DFT results

harmonic transition-state theory on optB88-vdW//rev-vdW-DF2 run on decomposition of CH3CH(CH3)OH* to CH3CH(CH2)OH* + H* over Ir(111) in the presence of coadsorbed cyclopentadienyl (Cp) at 1.9 nm⁻², 1.61 nm² cell (remark: the same calculation in rev-vdW-DF2 missed its lab check on clean surfaces' barriers; the layer has a lower arrangement that the search missed; may be too fast, as any rise to the separated fragments isn't counted) finished: base-10 logarithm of the forward reaction rate constant in s⁻¹ at 200 °C = 4.0, base-10 logarithm of the forward reaction rate constant in s⁻¹ at 300 °C = 5.4, base-10 logarithm of the forward reaction rate constant in s⁻¹ at 400 °C = 6.4, decadic logarithm of the reactive sticking coefficient at 300 °C in the absence of blocking by the layer = -4.8
hybrid DFT (HSE06) run on zinc-blende CdTe (space group F-43m), O_{i} center finished: O–Te nearest-neighbour bond length for charge 0 = 1.92 Å, O–Cd nearest-neighbour bond length for charge -2 = 2.23 Å
r2SCAN+rVV10 run on parallel bilayer of MgCl2 in AbC CaB stacking, sites lettered from the bottom, anions in capitals (remark: not checked against measurements) finished: bilayer energy minus that of the AbC AbC stacking sequence = 45.22 meV per unit cell, van der Waals gap (distance between facing atomic planes) = 3.671 Å
hybrid DFT (HSE06) run on Mg:HfO2, tetragonal P42/nmc, 3.12% cation-site substitution with 1.56% compensating and 3.12% additional uncompensated O-site vacancies, stress-free, one quasi-random Hf31MgO61 cell (remark: not checked against measurements; the tetragonal cell is distorted, and is tetragonal only on average) finished: calculated bandgap (counting any defect levels) = 2.32 eV